First-principles data

Within r2SCAN, Hf2Ti2CN3 (#47) (same cell size and shape as Hf2Zr2CN3) is found to have an electron-phonon resistivity at 300 K of 32.4 μΩ-cm.
Sr2NiZnN (P4/mmm) was studied in PBEsol, where its electron-phonon resistivity at 300 K equals 17.0 μΩ-cm.
Within r2SCAN, ZrTiMo2N2 (#6) is found to have an electron-phonon resistivity at 300 K of 36.0 μΩ-cm.
Within r2SCAN, LaAg2Si2 (#139) is found to have an electron-phonon resistivity at 300 K of 14.7 μΩ-cm.
Rh5Ru (#123) was studied in r2SCAN, where its electron-phonon resistivity at 300 K equals 7.8 μΩ-cm.
ordered Hf0.5Zr0.5N (#123) was studied in r2SCAN, where its electron-phonon resistivity at 300 K equals 15.0 μΩ-cm.
Within PBEsol, Zr3O (#167) (same cell size and shape as Zr3N) (remark: doubtful) is found to have an electron-phonon resistivity at 300 K of 58.9 μΩ-cm.
Ba2SrGa2 (P-3m1) was studied in r2SCAN (remark: doubtful), where its electron-phonon resistivity at 300 K equals 116.9 μΩ-cm.
WZn (#11) was studied in r2SCAN, where its electron-phonon resistivity at 300 K equals 15.3 μΩ-cm.
Within r2SCAN, Au3Ag (#65) is found to have an electron-phonon resistivity at 300 K of 3.1 μΩ-cm.
Within PBEsol, ZrV2C (#63) is found to have an electron-phonon resistivity at 300 K of 34.0 μΩ-cm.
Hf4AlSiC2 (#187) was studied in r2SCAN, where its electron-phonon resistivity at 300 K equals 31.9 μΩ-cm.
Within r2SCAN, Sc6Sn2O (#225) (remark: doubtful) is found to have an electron-phonon resistivity at 300 K of 100.2 μΩ-cm.
SrMgZn3 (I-4m2) was studied in PBEsol, where its electron-phonon resistivity at 300 K equals 13.1 μΩ-cm.
YCuIn5 (#123) was studied in PBEsol, where its electron-phonon resistivity at 300 K equals 16.5 μΩ-cm.
MgTaNi2 (#123) was studied in r2SCAN, where its electron-phonon resistivity at 300 K equals 17.3 μΩ-cm.
LaMg6Al2 (#123) was studied in r2SCAN, where its electron-phonon resistivity at 300 K equals 13.6 μΩ-cm.
SrNi2Al (R-3m) was studied in PBEsol, where its electron-phonon resistivity at 300 K equals 12.2 μΩ-cm.
Within r2SCAN, Y3ZnAl3Si2 (#189) is found to have an electron-phonon resistivity at 300 K of 46.0 μΩ-cm.
Within PBEsol, LiPtIn2 (Fm-3m) is found to have an electron-phonon resistivity at 300 K of 11.1 μΩ-cm.
Within PBEsol, Ti3VC2As2 (P3m1) is found to have an electron-phonon resistivity at 300 K of 45.1 μΩ-cm.
Within r2SCAN, AgAl (#141) is found to have an electron-phonon resistivity at 300 K of 9.3 μΩ-cm.
RuCoAl2 (Cmmm) was studied in r2SCAN, where its electron-phonon resistivity at 300 K equals 5.6 μΩ-cm.
TaPdCu (#187) was studied in PBEsol, where its electron-phonon resistivity at 300 K equals 23.4 μΩ-cm.